Computed values

crystal & space group & case & method & electron affinity [eV] \\
\hline
(010) monoclinic BeZnTe2 surface & Cm, monoclinic & 10.3 Å thick layer & PBEsol & 3.60 \\